Compound & Space group & System & Theory & Remark & Result \\
\hline
amorphous In-Ga oxide (In:Ga = 1:2) & - & O atom (bonded to 1 In and 2 Ga; 2.79 Å from the defect) at an O vacancy (charge 0; the missing O was bonded to 3 Ga; nearest metals Ga at 1.6 Å, Ga at 2.0 Å, Ga at 2.1 Å, In at 3.3 Å and Ga at 3.4 Å) & LAK on r²SCAN geometries & such values missed their lab check; a learned potential made the glass; includes a lasting rearrangement of the glass & C_Q (e²qQ/h) of ¹⁷O -2.20 MHz \\
HfZrO4 & Pc & Al on Hf's site next to Si on Hf's site, an ordered alloy, in its lowest form at each charge & r2SCAN & not checked against measurements & relaxation volume at charge -1, Fermi level at the top of the valence band 1.6 Å3; relaxation volume in charge state -1 with the Fermi level at the conduction band minimum -0.5 Å3; dΔE_f/dε for (001) in-plane biaxial strain (positive in tension), q = -1, εF = 0 at the VBM -101 meV/%; dE_f/dε (uniaxial stress ∥ [100], tensile ε > 0, q = -1, EF = E_VBM) -84 meV/% \\
BP (F-43m) with Be on 1.56% of the B sites (6.7×10²⁰ cm⁻³) & - & periodic array of neutral dopants, at the undoped r2SCAN lattice, no spin-orbit coupling & HSE06 on r²SCAN geometries & not checked against measurements & VBM shift upon doping, with host-core alignment 0.135 eV; Bloch spectral weight of the VB edge 93 %; Be share of the VB edge 2.2 %; host-core-aligned shift of the conduction band minimum (CBM) with doping 0.044 eV; remaining spectral weight at the bottom of the conduction band 99 %; Be character of the CBM 0.4 % \\
adsorbate-free α-Al2O3(0001) & - & band of the Al-O stretch of O bonded to two Al and Hf (mixed with the Al-O stretch of O bonded to three Al and Hf; one mode per cell) at the reacting site before the step HfCl3* → HfCl2* + Cl* (earlier: HfCl4 dissociates at its bond to Cl), A_cell = 1.4 nm² & rev-vdW-DF2 & such values missed their lab check in r2SCAN+rVV10; other bonds also changed, which the equation doesn't show; less sure, as it couples to atoms that were held & harmonic vibrational frequency 721 cm-1 \\
the reaction Ru(EtCp)(dmpd)* + O* → Ru(dmpd)* + cyclo[C(CH2CH3)CHCH(O)CHCH]* on Ru(10-11) & - & dmpd: 2,4-dimethylpentadienyl & RPBE//rev-vdW-DF2 & this method puts whole depositions too far uphill & reaction energy for separately adsorbed reactants and products -1.32 eV \\
monoclinic Ga2O3 & - & defect pair of the gallium vacancy and substitutional fluorine on the oxygen site, mean bond lengths 1.84 Å to the 4 O neighbours of the Ga site and 1.91 Å to the 3 Ga neighbours of the O site, net magnetization 3 μB at charge +1 and 2 μB at charge 0, metastable configuration of charge 0 & HSE06 & the spin is unsure; the host also self-traps holes; such barriers missed their lab check, and real ones can be far lower & classical hole capture barrier at charge 0 from the configuration coordinate diagram 0.00 eV; Marcus-theory energy barrier to hole capture, initial charge 0 0.00 eV \\
monoclinic HfO2 & - & substitutional selenium on the oxygen site, charge -1, spin 1/2, on the O site with 3 Hf at a mean 2.08 Å, about C1 symmetry, nucleus: O with 4 Hf at 2.13 to 2.27 Å, 2.13 Å from the atom with the most spin & HSE06 & - & smallest-magnitude principal value of the ¹⁷O hyperfine tensor 5.95 MHz; ¹⁷O HFC principal value Aii (second largest in magnitude) 8.57 MHz; oxygen-17 hyperfine interaction tensor eigenvalue farthest from zero -11.7 MHz; core-polarization contribution to the ¹⁷O isotropic hyperfine coupling constant 2.86 MHz \\
bare Cu(100) & - & N atom (in C6H18N3Ti; bonded to 2 C and Ti; one of 2 alike) of the adsorbed product of the step Ti(NMe2)4 → Ti(NMe2)3* + NMe2*, coverage 0.99 per nm² & r²SCAN+rVV10 & the product may have lower forms & N-C bond distance 1.45 angstrom; N-Ti bond distance 1.91 angstrom; vertical distance above the highest heavy atom of the adsorbate-free surface 3.4 angstrom \\